At the DFT (r2SCAN) level, LaNiAl4 (Cmcm) shows a modulus of the nickel nuclear quadrupole coupling e²Qq/h of 5.31 MHz and a highest-frequency Ni NQR line of 2.92 MHz.
According to r2SCAN+rVV10, CTe2Y3 (Immm) has a reflectance (λ = 450 nm) of 34 %, a reflectance (λ = 550 nm) of 35 %, a reflectance (λ = 633 nm) of 32 % and a reflectance (λ = 650 nm) of 31 %.
According to DFT (r2SCAN), GeIrS (P21/c) has an energy separation ΔE to the next valence band of 0.48 eV.
At the r2SCAN+rVV10 level, Ho3PaRb3S8 (R-3m) shows a mean atomic volume of 29 Å³ per atom.
At the r2SCAN+U level, MnO8PbS2 (P43212) shows a m_n* parallel to the (001) plane of 3.1 mₑ and a conduction-band effective mass along c of 6.8 mₑ.
According to DFT (r2SCAN), As3S2Sc6Se (C2/m) has a spectral width of the hyperbolic regime of 0.00 eV and a mean imaginary dielectric constant ε₂ due to interband transitions at wavelengths of 800 to 2500 nm of 2.1.
According to DFT (r2SCAN), YFeRhGe2 (I-4m2) has an average volume of yttrium atoms by Bader partitioning of 15.5 Å³, an average volume of iron atoms by Bader partitioning of 13.0 Å³, an average volume of rhodium atoms by Bader partitioning of 19.7 Å³ and an average volume of germanium atoms by Bader partitioning of 18.9 Å³.
At the DFT (r2SCAN) level, La3MgCo (C2/m) shows a spectral width of the hyperbolic regime of 0.00 eV and a mean imaginary dielectric constant ε₂ due to interband transitions at wavelengths of 800 to 2500 nm of 46.
At the r2SCAN+rVV10 level, Pb2ZnCl6 (C2/c) shows an electron occupation of the 6s subshell per lead atom of 2.0, a mean energy of the filled lead 6s states measured from the valence band edge of -5.94 eV, an electron occupation of the 6p subshell per lead atom of 1.2, an electron occupation of the 3d subshell per zinc atom of 10, a mean energy of the filled zinc 3d states measured from the valence band edge of -5.22 eV and an electron occupation of the 3p subshell per chlorine atom of 5.5.
At the DFT (r2SCAN) level, AgIr4Y5 (P4/mmm) shows a D(E_F) with spin-orbit interaction of 0.34 per eV per atom.
According to r2SCAN+U, FOV (P2/m) has a shortest V–O bond length of 1.85 Å and a shortest V–F bond length of 2.03 Å.
At the DFT (r2SCAN) level, FeMn2Pt8 (C2/m) shows an electron occupation of the 3d subshell per manganese atom of 5.5, an occupied Mn 3d band centre relative to E_F of -3.12 eV, an electron occupation of the 3d subshell per iron atom of 6.4, an occupied Fe 3d band centre relative to E_F of -3.94 eV, an electron occupation of the 5d subshell per platinum atom of 9.0 and an occupied Pt 5d band centre relative to E_F of -3.50 eV.
According to DFT (r2SCAN), FeMn5Rh6 (Immm) has a plasma frequency of 3.77 eV, a Fermi velocity v_F (rms) of 4.05 ×10⁵ m/s, a ρ_0λ product of 15.5 ×10⁻¹⁶ Ω m², a ħω_p,min of 2.39 eV, an ω_p,max of 4.56 eV and a ρ × λ (best axis) of 10.0 ×10⁻¹⁶ Ω m².
At the DFT (r2SCAN) level, CaPdPb (Pnma) shows a ratio of absorption cross-section to particle volume for a small sphere suspended in water at wavelengths of 400 to 700 nm of 23 μm²/μm³ and a ratio of absorption cross-section to particle volume for a small sphere suspended in water at wavelengths of 700 to 1350 nm of 6.6 μm²/μm³.
According to r2SCAN+rVV10, AgAs2Sr2 (C2/m) has a reflectance (λ = 450 nm) of 40 %, a reflectance (λ = 550 nm) of 41 %, a reflectance (λ = 633 nm) of 38 % and a reflectance (λ = 650 nm) of 38 %.
According to r2SCAN+U, HgPuO4 (P21/c) has an average volume of mercury atoms by Bader partitioning of 23.7 Å³, an average volume of plutonium atoms by Bader partitioning of 14.5 Å³ and an average volume of oxygen atoms by Bader partitioning of 15.3 Å³.
According to r2SCAN+rVV10, Fr2RbCmCl6 (Fm-3m) has a site-projected magnetic moment of curium of 6.65 μB.
At the hybrid DFT (HSE06) level, AsMnSe4 (C2/m) shows a calculated electronic band gap of 0.0 eV.
At the DFT (r2SCAN) level, AuBaGaGe2 (I-4m2) shows an electron occupation of the 4p subshell per gallium atom of 2.1, an occupied Ga 4p band centre relative to E_F of -4.31 eV, an electron occupation of the 4s subshell per germanium atom of 1.5, an occupied Ge 4s band centre relative to E_F of -8.72 eV, an electron occupation of the 4p subshell per germanium atom of 3.1 and an occupied Ge 4p band centre relative to E_F of -3.27 eV.
At the r2SCAN+rVV10 level, Ag2S4SbSn (Pmn21) shows a N(E_F) of 0.43 per eV per atom.
According to DFT (r2SCAN), Ga4Nb2Sc (I4/mmm) has a worst-axis resistivity scaling figure of merit ρ_0 × λ of 20.5 ×10⁻¹⁶ Ω m².
At the DFT (r2SCAN) level, Hf3Cr2Ga6 (Pmmn) shows a modulus of elasticity in shear of 73.0 GPa, a tensile modulus of 180 GPa, a Poisson ratio of 0.23, a mass density of 9.58 g/cm³, a hydrostatic bulk modulus of 112 GPa and a universal elastic anisotropy index of 0.08.
At the r2SCAN+rVV10 level, Ca6N2Te3 (I4/mmm) shows a mean atomic volume of 26 Å³ per atom.
According to r2SCAN+rVV10, RbAcGeSe4 (P21/m) has a mean atomic volume of 31 Å³ per atom.